First-principles data

r²SCAN gives Sn migration by the vacancy mechanism in Pd2Si [P-62m] (on Pd's site, paired with a vacancy of Pd) (remark: this method missed its lab check; an upper bound) an activation energy of diffusion at a fixed vacancy concentration of 0.99 eV.

r²SCAN predicts that vacancy-mediated migration of molybdenum in RuSi [Pm-3m, no. 221] (occupying the Si lattice site, associated with a missing Si atom) (remark: this method missed its lab check; an upper bound) has an activation energy of diffusion at a fixed vacancy concentration of 3.08 eV.

RPBE on r2SCAN geometries predicts that vacancy-mediated migration of titanium in Nb4N3 [I4/mmm, no. 139] (occupying the Nb lattice site, associated with a missing Nb atom) (remark: the same calculation in r2SCAN missed its lab check) has an activation energy of diffusion at a fixed vacancy concentration of 3.24 eV.

r²SCAN predicts that vacancy-mediated migration of ruthenium in Mo3Al [Pm-3n, no. 223] (occupying the Mo lattice site, associated with a missing Mo atom) (remark: this method missed its lab check; an upper bound) has an activation energy of diffusion at a fixed vacancy concentration of 3.05 eV.